Crystal & System & Theory & Remark & Result \\
\hline
clean ruthenium (0001) surface & reaction MoO2Cl2 → MoO2Cl* + Cl* at a full inhibitor layer of (dimethylamino)trimethylsilane (bound by SiMe3(NMe2) → SiC5H14N* + ½ H2; 1.9 per nm²), slab cell with a surface area of 1.57 nm² & r2SCAN+rVV10 & the inhibitors move aside, over an unknown barrier & reacting Mo-Cl distance at the transition state 2.79 Å; reacting Mo-Ru distance at the transition state 2.56 Å; reacting Cl-Ru distance at the transition state 2.56 Å \\
amorphous phase of InGaZnO4 (270 K/ps quench) & O atom (bonded to 3 In and 1 Zn at 2.06 to 2.30 Å) (the lower in coupling of 2 such), defect-free, melt-quenched sample 4 & r2SCAN with semicore states & such values missed their lab check; a learned potential made the glass; the sign means little, as η is near 1 & ¹⁷O quadrupolar coupling constant C_Q 1.85 MHz \\
reaction [Sn(H2O)5]²⁺ + CH2N5⁻ ⇌ [Sn(CH3N5)(OH)(H2O)2]⁺ + 2 H2O in aqueous solution & ligand, in any protonation state: 5-aminotetrazolate & ωB97M-V/SMD//B3LYP-D4 with no outer waters & this method missed its lab check; the method's mean absolute error on like measurements is 8.1 log units & common logarithm of the equilibrium binding constant at 25 °C 10.9; standard Gibbs free energy of reaction at 25 °C -62.1 kJ/mol \\
ScF3(100) surface at a six-coordinate site & reaction Sc* + 3 F* + 2 HI(g) → Sc vacancy + ScFI2(g) + 2 HF(g) at a top Sc atom (originally bonded to 6 F), A = 1.62 nm² per surface cell & r2SCAN+rVV10 & this method missed its lab check on which materials etch; includes a rearrangement of the surface; the vacancy's form may be peculiar to r2SCAN+rVV10 & total reaction energy per atom removed 4.94 eV \\
oxidation of the Si–H bond in the silicon cluster model SiH(SiH3)2–H by aqueous Br2 & one-step oxidation, [etchant] = 1 M, 3 extra explicit H2O & r2SCAN-D4/SMD//B3LYP-D4 & this method missed its lab check; rough, as its top isn't a saddle & maximum Gibbs energy rise from the reactants or any minimum to a later transition state at 25 °C 38.5 kJ/mol; log10(k_Eyring/s⁻¹) per bond at 25 °C with 1 mol/L etchant 6.1 \\
α-quartz SiO2 & V(O)–Sn(Si) pair, total magnetic moment 0 μB for q = +2 and 1 μB for q = +1 & r²SCAN & it has rearranged away from the named sites; one charge is never the lowest (negative U); an unsure charge correction; other motions may carry the capture; one vibration describes it poorly; such barriers missed their lab check, and real ones can be far lower & activation barrier for capture of an electron at charge +2, Marcus model 1.04 eV \\
bcc-W(110)/hcp-Ti(0001)/bcc-W(110) trilayer with 2 atomic layers of Ti & stacking listed from the bottom, 15:14:15 coincidence supercell, up to 1.3% strain, close-packed rows aligned & LDA + Landauer transport & the same calculation in r2SCAN missed its lab check on sharp joins of pure metals; an idealized interface; a layer is distorted or partly rebuilt; its magnetic state is unsure & spin-up specific resistance 3.56 fΩ m²; spin-down areal resistance 3.56 fΩ m² \\
amorphous oxide with a metal composition of In:Ga:Zn = 1:4:1 & O atom (bonded to 3 Ga and 1 Zn; to 3 Ga without the defect; 3.38 Å from the defect) at an O vacancy (charge 0; the missing O was bonded to 1 In and 2 Ga; nearest metals In at 1.1 Å, Ga at 1.5 Å, Ga at 3.2 Å, Ga at 3.3 Å and Ga at 3.4 Å) & LAK on r2SCAN geometries & such values missed their lab check; a learned potential made the glass; includes a lasting rearrangement of the glass & ¹⁷O quadrupolar coupling constant C_Q -2.31 MHz \\
intermediate in the insertion reaction ZrF4 + SiH2 → Zr(SiH2F)F3 in the gas phase & on the singlet surface, new bonds made with the old ones still present & PBE0-D3(BJ)//ωB97X-D3(BJ) & not checked against measurements & enthalpy change from the free reactants at 298 K -118.4 kJ/mol \\
amorphous oxide with a metal composition of In:Ga:Zn = 1:1:2 & O atom (bonded to 1 In and 3 Zn; 3.27 Å from the defect) at an O vacancy (charge 0; the missing O was bonded to 1 In, 1 Ga and 2 Zn; nearest metals Ga at 1.7 Å, Zn at 1.7 Å, In at 1.8 Å, Zn at 2.3 Å and In at 3.4 Å) & r²SCAN & not checked against measurements; a learned potential made the glass; with the core hole its sign may differ & initial-state O 1s core-level binding energy shift relative to the O average in the defect-free film -0.40 eV; ΔEB(O 1s, initial state) with respect to the same site in the defect-free cell -0.22 eV \\
W on Ni's site in amorphous Ni50Ta50 & mean over sites & RPBE on r2SCAN geometries & not checked against measurements; a learned potential made the glass; only 1 site gave a value; sites were chosen for an easy hop of the host's atom & energy barrier for hopping into an adjacent Ni vacancy 2.27 eV \\
rhombohedral AlF3 & point defect Cl(i) & r2SCAN with HSE06 band edges & a lower state may be missing; the guest may have taken a host atom's site & lowest stable charge state q -1 e \\